Computed values

crystal; case; functional; remark; vertical ionization potential [eV]; adiabatic ionization energy [eV]; EA_v [eV]; electron affinity (adiabatic) [eV]; vertical detachment energy (VDE) of the anion [eV]
gaseous BaCl2; name: barium dichloride; ωB97M-V//ωB97X-D3(BJ); not checked against measurements; 10.05; 8.90; 0.73; 0.85; 0.88